Computed values

According to r2SCAN, MnZnO₂ (P3m1, trigonal) has a site magnetic moment (max.) of 3.87 Bohr magnetons, a magnetic polarization J of 0.00 T and a FM stabilisation energy against the most favourable competing order of -165 meV per magnetic atom.